Computed values

With DFT-PBE, we obtain for TaSiC2 (P3m1) (P3m1 order with 25% unlike pairs) (remark: doubtful: it includes the strain energy of another functional's geometry) a ΔE vs. P63mc order of -83.53 meV per atom.